When In2SbBi in P4mm (at 6 GPa) is calculated with r²SCAN+D3(BJ), the DOS(E_F) is 0.225 states/eV per atom and the average electron speed at the Fermi level is 6.889 10⁵ m/s. When Al2InGaO6 in R3 (+2% biaxial strain in the (0001) plane) is calculated with HSE06@PBE, the computed E_g^dir is 4.241 eV. When HfTe2 in P-3m1 (at 4 GPa) is calculated with PBE+D3(BJ), the density of states N(E) averaged over approximately E_F ± 0.2 eV is 0.319 states/eV per atom, the average electron speed at the Fermi level is 6.171 10⁵ m/s, the direction-averaged ω_p is 3.752 eV, the bare in-plane plasma frequency ω_p,ab is 4.246 eV, the Drude ħω_p (c-axis component) is 2.482 eV and the (ρλ)_avg over directions is 23.43 10⁻¹⁶ Ω m². When WO3 in P4/nmm is calculated with DFT-PBE, the bulk modulus is 166 GPa. Experimentally, WO3 (P21/c) has a bulk modulus of 27 GPa. When K4CdP2 in R-3m is calculated with DFT (r2SCAN), the computed E_g^dir is 1.259 eV. When CuAu-ordered InGaSb2 (+0.8% uniaxial strain along [100]) is calculated with DFT-PBEsol, the average volume per atom is 31.7 A^3/atom. When a sheet of PbPS3 is calculated with DFT (r2SCAN), the conduction band minimum below the vacuum level is 3.86 eV. We ran DFT-PBEsol on Mn3Co3Ni2N2 in Pmmm and found that its ρ is 8.017 g/cm3, its ⟨d_NN⟩ is 1.989 angstrom, its length of lattice vector a is 3.650 angstrom, its b lattice parameter is 3.686 angstrom and its lattice parameter c is 7.497 angstrom. When CsP2BiSe6 in P21 is calculated with DFT (r2SCAN) (remark: doubtful: it includes the strain energy of another functional's geometry), the formation energy from the elements is -0.51 eV per atom. We ran DFT-PBEsol on a free-standing 2D crystal of InI (+1.6% biaxial strain in its plane) and found that its computed E_g^dir is 1.939 eV. We ran PET-MAD-S 1.6 (machine-learned potential) on Zr3Nb3C2N4 in P4mm and found that its VRH shear modulus G is 122.9 GPa, its E_Hill is 309.4 GPa, its elastic stiffness constant C11 is 375.5 GPa, its elastic stiffness constant C12 is 195.6 GPa, its elastic stiffness constant C13 is 86.58 GPa and its elastic stiffness constant C33 is 437.5 GPa. We ran DFT-PBE on Ga2AsSb in P3m1 (on the lattice of Al2AsSb) and found that its minimum optical phonon frequency ω_min at the Γ point (imaginary modes negative) is 44.00 cm-1.